- thermal ALD of Ru on Ru(0001) from Ru(EtCp)2, then chd, doses: 10 Pa for 2 s then 100 Pa for 10 s, with 5 s purges, chd: 1,3-cyclohexadiene: a mean-field microkinetic model on r²SCAN+rVV10//rev-vdW-DF2 (worse than guessing on published processes) (remark: this model missed its lab check; the model has no sink for the precursor's carbon, so any that stays limits growth; no growth of Ru, with solid C favoured; that may be false, as this functional puts deposition too far uphill) net Ru GPC at 100 °C 0.00 atoms/nm², net Ru GPC at 200 °C 0.00 atoms/nm², net Ru GPC at 300 °C 0.00 atoms/nm², net Ru GPC at 400 °C 0.00 atoms/nm²